* a-SiO2 with a surface OH coverage of 4.1 per nm², reaction O-H* + Ru(EtCp)2 → O-Ru(EtCp)* + EtCpH (Ru(EtCp)2 = bis(ethylcyclopentadienyl)ruthenium) at a full inhibitor layer of tris(dimethylamino)(methyl)silane (bound by SiMe(NMe2)3 + H* → SiC5H15N2* + C2H7N; 1.4 per nm²), 1.45 nm² cell, gas at 10 Pa: transition-state theory on rev-vdW-DF2//r2SCAN+rVV10 (remark: not checked against measurements; one patch of a glass that a learned potential made; the slab has a lower form; with estimated vibrations) log10 of the rate constant of desorption of the gaseous product in s⁻¹ (250 °C) 7.4, log10 of the reaction probability per collision (250 °C) -24.6